[r2SCAN] yttrium iron boride Y₄Fe₃B₆ (C2/m), (110) slab, half a plane of B termination above Y, Y, 2 B and Fe: tensile surface stress averaged over directions = 2.3 N/m
[r2SCAN] Cu₄P₃Se₄(100) surface (P-1), Cu termination above P: tensile surface stress averaged over directions = 0.4 N/m
[r2SCAN] YNb6Sn6 (P6/mmm), (0001) surface, ending in half a plane of Sn over Sn: tensile surface stress averaged over directions = 2.7 N/m
[r2SCAN] silver vanadium oxide AgV₃O₈ (P2₁/m), (100) slab, O termination above V: tensile surface stress averaged over directions = 2.7 N/m
[r²SCAN+rVV10] BS₂(100) surface (P2₁/c), S termination above 2 S: tensile surface stress averaged over directions = 0.0 N/m
[r2SCAN] SrNiC2 (Amm2), (100) surface, ending in half a plane of Sr over NiC2: tensile surface stress averaged over directions = 1.2 N/m
[r2SCAN] SrRhPt intermetallic (Imma), (001) slab, half a plane of Pt termination above Sr: tensile surface stress averaged over directions = 2.0 N/m
[r2SCAN] yttrium titanium arsenide YTiAs (P4/nmm), (001) slab, Y termination above As: tensile surface stress averaged over directions = 0.4 N/m
[r2SCAN] LaMg₃Rh intermetallic (P2₁/m), (10-1) slab, La termination above 2 Mg: tensile surface stress averaged over directions = 1.0 N/m
[r2SCAN] Nb₅Ga₃ intermetallic (I4/mcm), (101) slab, Nb termination above Ga: tensile surface stress averaged over directions = 0.9 N/m
[r²SCAN+rVV10] F₂NiS₆(11-1) surface (C2/m), 2 S termination above F: tensile surface stress averaged over directions = 0.1 N/m
[r2SCAN] ScFe₄Al intermetallic (F-43m), (100) slab, half a plane of Sc termination above 2 Fe: tensile surface stress averaged over directions = 1.2 N/m
[r2SCAN] Ag₂GeS₃(010) surface (Cc), Ag termination above S: tensile surface stress averaged over directions = 0.1 N/m
[r2SCAN] zirconium silicide Zr₅Si₄ (P4₁2₁2), (101) slab, 2 Si termination above Zr: tensile surface stress averaged over directions = 1.3 N/m
[r²SCAN+rVV10] RbSb2 (C2/m), (100) surface, ending in Rb over Sb: tensile surface stress averaged over directions = 0.1 N/m
[r2SCAN] CaPtAl intermetallic (Pnma), (001) slab, Ca termination above Pt: tensile surface stress averaged over directions = 1.0 N/m
[r2SCAN] lanthanum nickel silicide La₃Ni₄Si₄ (Immm), (010) slab, La₃Ni₄Si₄ termination above La₃Ni₄Si₄: tensile surface stress averaged over directions = 1.3 N/m
[r2SCAN] Ag2S (Cmcm), (102) surface, ending in Ag2S over Ag2S: tensile surface stress averaged over directions = 0.2 N/m
[r²SCAN+U] silver nickel fluoride AgNiF₅ (C2/c), (010) slab, half a plane of F termination above 3 F: tensile surface stress averaged over directions = 0.1 N/m
[r²SCAN+rVV10] Tb₆FeBi₂ intermetallic (P-62m), (10-10) slab, Tb termination above Bi and Tb: tensile surface stress averaged over directions = -0.1 N/m
[r2SCAN] C₂NZr₈(001) surface (C2/m), Zr₄C termination above N: tensile surface stress averaged over directions = 1.7 N/m
[r2SCAN] Ba₂InSn intermetallic (P2₁/m), (100) slab, In termination above Ba: tensile surface stress averaged over directions = 0.0 N/m
[r2SCAN] α-NbO₂(100) surface, O termination above O and Nb: tensile surface stress averaged over directions = 0.2 N/m
[r2SCAN] ZnVSF5 (P-1), (010) surface, ending in half a plane of V over 3 F: tensile surface stress averaged over directions = -0.3 N/m
[r2SCAN] HfAu intermetallic (P4/nmm), (001) slab, Au termination above Hf: tensile surface stress averaged over directions = 3.0 N/m
[r²SCAN+rVV10] LiO₈(01-12) surface (R-3m), 2 O termination above 2 O and Li: tensile surface stress averaged over directions = 0.2 N/m
[r2SCAN] DyCoGa₅ intermetallic (P4/mmm), (101) slab, half a plane of Dy termination above Ga: tensile surface stress averaged over directions = 2.0 N/m
[r2SCAN] potassium molybdenum oxide K₂Mo₂O₇ (P-1), (100) slab, O termination above O and O: tensile surface stress averaged over directions = 0.1 N/m
[r²SCAN+rVV10] lead tin telluride PbSnTe₂ (P4/mmm), (100) slab, half a plane of SnTe termination above PbTe: tensile surface stress averaged over directions = 0.0 N/m
[r2SCAN] TiPtGa intermetallic (P6₃/mmc), (10-12) slab, PtGa termination above 2 Ti: tensile surface stress averaged over directions = 2.1 N/m
[r²SCAN+rVV10] yttrium telluride YTe₂ (P4/nmm), (100) slab, YTe₂ termination above YTe₂: tensile surface stress averaged over directions = 0.8 N/m
[r2SCAN] hafnium zirconium gallium antimonide Hf₃Zr₃GaSb₂ (P-62m), (10-10) slab, Zr termination above Sb: tensile surface stress averaged over directions = 0.7 N/m